Simulation summary

According to TASK, V_C near the interface of SiO2 on the polar faces of 4H-SiC, model 3 (0.7 Å into the 4H-SiC from interface 2, the C face, (000-1), of 4H-SiC against SiO2, at a site bonded to 4 Si) (remark: one site in one model; one charge is only metastable; the defect moves or rebonds away from this site; includes a wider rearrangement of the stack; the same calculation in HSE06 missed its lab check) has a +1/0 CTL referenced to the 4H-SiC VBM of -1.04 eV, a 0/-1 CTL referenced to the 4H-SiC VBM of 5.20 eV and a 0/-2 CTL referenced to the 4H-SiC VBM of 3.96 eV.